{"formula": "Ga2GeO5", "sg": "Pnnm", "case": "neutral O vacancy, site 4g at 0.1 0.6 0, O-rich", "xc": "r²SCAN", "energy of formation [eV]": 3.58}
{"formula": "Ba3Ti2O7", "sg": "Fmm2", "case": "neutral Ba vacancy, site 8c at 0 0.18 0.0, Ba-rich", "xc": "r²SCAN", "energy of formation [eV]": 8.68}
{"formula": "WCo3", "sg": "P-6m2", "case": "neutral W vacancy (VW), W-rich", "xc": "r²SCAN", "energy of formation [eV]": 0.11}
{"formula": "L12 Ni3Pt", "case": "neutral Ni vacancy (VNi), Ni-rich", "xc": "r²SCAN", "energy of formation [eV]": 1.27}
{"formula": "NbPt3", "sg": "Pmmn", "case": "neutral Nb vacancy, Nb-rich", "xc": "r²SCAN", "energy of formation [eV]": 3.92}
{"formula": "Ca4Bi2O", "sg": "I4/mmm", "case": "neutral Bi vacancy, Bi-rich", "xc": "r²SCAN+rVV10", "energy of formation [eV]": 4.09}
{"formula": "rhombohedral BaTiO3", "sg": "R3m", "case": "neutral O vacancy (VO), O-rich", "xc": "r²SCAN", "remark": "may be in an excited spin state", "energy of formation [eV]": 5.72}
{"formula": "Ca4Ti3O10", "sg": "Pbca", "case": "neutral Ca vacancy (VCa), Wyckoff 8c, x = 0.01, y = 0.54, z = 0.79, calcium-rich", "xc": "r²SCAN", "energy of formation [eV]": 9.37}